First-principles data

Formula & Symmetry & System & Functional & Remark & Result \\
\hline
monoclinic Ge$_{3}$Si$_{3}$C & Cm & +1% uniaxial strain along [001] & LDA & - & density of states within about 0.4 eV of the Fermi level 0.072 states/eV per atom \\
CuP2 & P21/c & +2.4% uniaxial strain along [010] & PBEsol & doubtful & hole mass (harmonic mean over directions) 0.416 m_e \\
tetragonal GaTh$_{2}$H$_{4}$ & I4/mcm & - & PBEsol & - & volume 12.9 Å³ per atom \\
MnFe5Sn2Ge2 & Cm & +2% uniaxial strain along [100] & MACE-MPA-0 (machine-learned potential) & - & volume 15.2 Å³ per atom \\
cubic Ni$_{4}$Y$_{3}$GdSb$_{4}$ & P$\bar{4}$3m & - & PBEsol & - & density 7.677 g/cm³; mean distance to the nearest neighbour 2.720 Å; lattice constant a 6.281 Å; mean distance from the Gd site to its 4 nearest neighbours 2.720 Å \\
tetragonal ScYP$_{2}$ & P4/mmm & - & LDA & - & density of states within about 0.2 eV of the Fermi level 0.117 states/eV per atom; shear modulus (Hill average) 67.44 GPa; Young's modulus (Hill average) 166.1 GPa; elastic constant C11 188.4 GPa; elastic constant C12 89.33 GPa; elastic constant C13 31.21 GPa \\
rhombohedral Mg$_{2}$GeCoO$_{4}$ & R3m & - & HSE06 & - & net moment 0.38 μB per atom \\
orthorhombic Cr$_{4}$In$_{2}$O$_{9}$ & Pbam & - & r2SCAN & - & largest spin moment on one atom 2.850 μB \\